DFT (LDA) predicts that ordered Zr0.5Ti0.5Si2 (F222, orthorhombic) has a D(E) averaged from about 0.2 eV below to about 0.2 eV above E_F of 0.357 states/eV per atom.
DFT-PBEsol gives the (11-20) surface of AgCu (R-3m) (5.5 Å film) a D(E) averaged from about 0.2 eV below to about 0.2 eV above E_F of 0.401 states/eV per atom.
DFT (r2SCAN) predicts that HfTiGeSi3 (C2) has a D(E) averaged from about 0.2 eV below to about 0.2 eV above E_F of 0.328 states/eV per atom.
DFT-PBE predicts that a (100)-oriented titanium monosilicide surface (Cmmm, orthorhombic) (d_slab = 10.9 Å) (remark: doubtful: the k-mesh, or the interpolation on it, may be too coarse) has a D(E) averaged from about 0.2 eV below to about 0.2 eV above E_F of 0.674 states/eV per atom.
DFT-PBEsol gives the (11-20) surface of 3R-CaSi2 (R-3m) (9.5 Å film) a D(E) averaged from about 0.2 eV below to about 0.2 eV above E_F of 0.492 states/eV per atom.
DFT-PBE predicts that a (111)-oriented wolfram surface (Im-3m, cubic) (d_slab = 3.6 Å) has a D(E) averaged from about 0.2 eV below to about 0.2 eV above E_F of 1.680 states/eV per atom.
DFT-PBE predicts that SrCu2Ge2 (I4/mmm, tetragonal) has a D(E) averaged from about 0.2 eV below to about 0.2 eV above E_F of 0.312 states/eV per atom.
rev-vdW-DF2 gives ZrPtS2Te2 (Pm, monoclinic) a D(E) averaged from about 0.2 eV below to about 0.2 eV above E_F of 0.193 states/eV per atom.
SCAN predicts that a 2D slab of niobium(IV) selenide (P63/mmc, hexagonal) (N = 4 layers) has a D(E) averaged from about 0.2 eV below to about 0.2 eV above E_F of 0.860 states/eV per atom.
DFT-PBE predicts that L12 ScPd3 has a D(E) averaged from about 0.2 eV below to about 0.2 eV above E_F of 0.668 states/eV per atom and a mean Fermi velocity ⟨v_F⟩ of 3.682 10⁵ m/s.
DFT-PBEsol gives NiZnSb (F-43m, cubic) a D(E) averaged from about 0.2 eV below to about 0.2 eV above E_F of 0.371 states/eV per atom and a mean Fermi velocity ⟨v_F⟩ of 8.587 10⁵ m/s.
DFT-PBE predicts that Cu2HfP2 (P-3m1, trigonal) has a D(E) averaged from about 0.2 eV below to about 0.2 eV above E_F of 0.124 states/eV per atom.